DFT results

| crystal | space group | case | method | remark | energy of formation [eV per atom] | experiment |
|---|---|---|---|---|---|---|
| ordered Si<sub>0.25</sub>Ge<sub>0.75</sub>O<sub>2</sub> | C2 | - | DFT (PBE) | - | -1.89 | - |
| Al5InSe4S2 | - | sheet | PET-OMAD-S (machine-learned potential) | - | -0.67 | - |
| rhombohedral lanthanum aluminium oxide | R-3c | - | PBE+D3 | doubtful: it includes the strain energy of another functional's geometry | -3.33 | formation enthalpy -3.7185 eV/atom (298 K) |
| ordered Sn<sub>0.25</sub>Si<sub>0.75</sub>O<sub>2</sub> | C2/m | - | RPBE | doubtful: it includes the strain energy of another functional's geometry | -1.99 | - |
| WO3 | P4/nmm | - | r2SCAN meta-GGA | - | -2.30 | WO3 (P21/c): formation enthalpy -196.3 kcal/mol |
| Ba<sub>3</sub>Zn<sub>2</sub>As<sub>4</sub> | C2/m | - | PET-OMat-S+D3(BJ) (machine-learned potential) | - | -0.84 | - |
| InAlO<sub>3</sub> | R3m | - | r2SCAN meta-GGA | doubtful: it includes the strain energy of another functional's geometry | -2.53 | - |
| TiNiAl<sub>4</sub> | Amm2 | - | DFT (PBE) | doubtful: it includes the strain energy of another functional's geometry | -0.37 | - |
| RbNaS<sub>3</sub> | Cmc2<sub>1</sub> | - | DFT (PBEsol) | - | -0.75 | - |
| dibismuth tritelluride | R-3m | - | PBE+D3(BJ) | - | -0.23 | formation enthalpy -78.7 kJ/mol (hexagonal, 298 K) |
| In4Se3S | Pm | - | RPBE | doubtful: it includes the strain energy of another functional's geometry | -0.48 | - |
| Ge2SeTe | P21/m | sheet, 1 layer | DFT-LDA | - | -0.05 | - |
| InGaSe2 | R3m | sheet, 1 layer | DFT (PBE) | doubtful: it includes the strain energy of another functional's geometry | -0.54 | - |
| Mg<sub>2</sub>CdZn<sub>3</sub>O<sub>6</sub> | Pm | - | DFT (PBE) | - | -1.69 | - |
| CaLaSn | P6<sub>3</sub>/mmc | - | DFT (PBEsol) | doubtful: it includes the strain energy of another functional's geometry | -0.63 | - |
| W<sub>2</sub>CoB<sub>2</sub> | Immm | - | DFT-LDA | doubtful: it includes the strain energy of another functional's geometry | -0.54 | - |
| Sn<sub>3</sub>Se<sub>2</sub>S<sub>4</sub> | P-1 | - | PBEsol+D3 | doubtful: it includes the strain energy of another functional's geometry | -0.52 | - |
| CoRhAgCu | P1 | - | DFT-LDA | doubtful: it includes the strain energy of another functional's geometry | 0.26 | - |
| CaMgO<sub>4</sub> | P2<sub>1</sub>/c | - | r2SCAN meta-GGA | - | -1.96 | - |
| PdNiTe<sub>4</sub> | C2/m | - | DFT (PBE) | - | -0.28 | - |
| InAlCTe | R3m | - | DFT (PBE) | doubtful: it includes the strain energy of another functional's geometry | 0.34 | - |
| V<sub>2</sub>TaMoC<sub>4</sub> | C2/m | - | r2SCAN meta-GGA | - | -0.45 | - |
| Bi3SbTe6 | Pm | - | DFT-LDA | doubtful: it includes the strain energy of another functional's geometry | -0.18 | - |
| MgPb | C2/m | - | PET-OMAD-S (machine-learned potential) | - | -0.08 | - |